Calculated properties

At the r2SCAN level, LiFeP in P4/nmm, tetragonal shows a formation energy per atom of -0.60 eV/atom.
According to r2SCAN, LiCu2VS4 in P-42m, tetragonal (temperature: 300) has a max. principal κ_L (300 K, BTE, r2SCAN) of 10.09 W/m·K, an average lattice thermal conductivity κ_L at 300 K without isotope scattering (Boltzmann transport equation, r2SCAN) of 8.08 W/m·K, a proportion of heat-carrying phonon scattering due to four-phonon interactions in an r2SCAN BTE calculation at 300 K of 15.3 %, a phonon mean-free-path at a normalised accumulated thermal conductivity of 0.5 at 300 K (Peierls–Boltzmann equation, r²SCAN) of 77.6 nm, a r2SCAN-BTE κ_l ∥ a at 300 K of 10.09 W/m·K and a lattice contribution to the thermal conductivity along b at 300 K (Boltzmann transport, r2SCAN meta-GGA) of 10.09 W/m·K.
According to r2SCAN+DMFT at 600 K with a fixed double counting, hexagonal Mn3Sn in P6_3/mmc, hexagonal has a relative change in resistivity for a tenfold reduction in the assumed scattering rate of 0.00 %, a DMFT-calculated S²/ρ in the PM phase at 600 K of 0.1 μW/(cm K²) and an electronic contribution to the thermal conductivity of the paramagnetic phase at 600 K (DMFT) of 7.0 W/m·K.
At the r2SCAN level, a Mg2TiO3(-2 1 3) slab in P-1, triclinic shows a surface energy of 1.20 J m-2.
At the r2SCAN level, AcCd2Ga2 in I4/mmm, tetragonal shows a V/N of 23.6 Å^3/atom.
At the strained cells' stresses (r2SCAN) level, SrPt4As6 in R-3 (temperature: 600, bands: hse06, carriers: electrons, doping: 19) shows a longitudinal modulus used as AMSET input of 214 GPa.
According to r2SCAN+rVV10, AlSe in R3m, rhombohedral has a shear modulus μ of 19 GPa and a tensile modulus of 47 GPa.
At the r2SCANh level, Mg12HfV4O18 in P2/m, monoclinic shows a mass per unit volume of 4.70 g/cm³ and a signed distance to the hull of all other phases (positive above) of 31 meV per atom.
At the HSE06 level, KSrTiTaO6 in Cm, monoclinic shows a theoretical VBM–CBM gap of 3.18 eV.
According to r2SCAN, ZnInON in Pca2_1, orthorhombic has a r2SCAN-BTE κ_l ∥ a at 300 K of 24.69 W/m·K, a lattice contribution to the thermal conductivity along b at 300 K (Boltzmann transport, r2SCAN meta-GGA) of 22.83 W/m·K, a phonon thermal conductivity along the c axis at 300 K from r2SCAN Boltzmann transport calculations of 27.45 W/m·K, a phonon mean-free-path at a normalised accumulated thermal conductivity of 0.5 at 300 K (Peierls–Boltzmann equation, r²SCAN) of 126.9 nm, an average lattice thermal conductivity κ_L at 300 K without isotope scattering (Boltzmann transport equation, r2SCAN) of 26.06 W/m·K and a proportion of heat-carrying phonon scattering due to four-phonon interactions in an r2SCAN BTE calculation at 300 K of 7.8 %.
At the HSE06 level, PbNd3Sn3TaO14 in C2/c, monoclinic (remark: 4f levels left out) shows a theoretical VBM–CBM gap of 3.55 eV.
According to r2SCAN, the (121) surface of AcTiO3 in Pnma has a surface energy of 1.13 J m-2.
According to r2SCAN, Os8Al4Ge3Si6 in C2/c, monoclinic has a formation energy per atom of -0.40 eV/atom.
According to r2SCAN, Ta2O3N in Pn-3m, cubic has a net magnetization of 0.17 μ_B/atom.
According to HSE06, Mn3TaO8 in C2/m, monoclinic has a formation energy per atom of -2.03 eV/atom.
At the r2SCAN+rVV10 level, Sr3P2 in I-42d shows a mass per unit volume of 3.59 g/cm³, a signed distance to the hull of all other phases (positive above) of -24 meV per atom and a cohesive energy E_c of 3.86 eV/atom. As measured, Sr3P2 (phase not stated) has a density of 2.68 g/cm³.
At the r2SCAN+rVV10 level, KSr2Ir in R-3m, rhombohedral shows a mass per unit volume of 3.76 g/cm³, a signed distance to the hull of all other phases (positive above) of 222 meV per atom, a cohesive energy E_c of 3.04 eV/atom and a N(E_F) of 0.54 per eV per atom.
According to r2SCAN, ScCuGe in P-62m has a V/N of 16.1 Å^3/atom.
At the r2SCAN level, Mg4Hg2Si in P4/mmm, tetragonal shows a V/N of 20.9 Å^3/atom.
At the r2SCAN level, the (110) surface of AgAlSi2As4 in I-4 (remark: may be polar) shows a surface energy of 0.69 J m-2.
At the r2SCAN+U level, CrVO4 in Cc, monoclinic shows a theoretical VBM–CBM gap of 0.91 eV. As measured, CrVO4 (phase II) has a band gap of 2.6 eV.
According to r2SCAN, Mg2Si5O12 in Ima2, orthorhombic has an ion-clamped dielectric constant of 2.22, a frequency of the lowest Γ-point optical mode of 30 cm-1 and a highest Γ-point phonon frequency including LO–TO splitting of 1274 cm-1.
At the r2SCAN with spin-orbit coupling level, AgInS2 in P-4m2 shows a VB-edge spin splitting Δ_v from r2SCAN of 0.000 meV, a linear-in-k spin-splitting parameter of the valence band edge from r²SCAN of 0.10 eV Å, a proportion of Rashba-type spin texture at the VB edge calculated with r²SCAN of 0.00 %, a r2SCAN spin splitting at the conduction band minimum of 0.000 meV and a coefficient of the k-linear term in the conduction-band-edge spin splitting calculated with r2SCAN of 0.17 eV Å.
At the r2SCAN level, La2HfTiO4N2 in P21 shows a net magnetization of 0.00 μ_B/atom.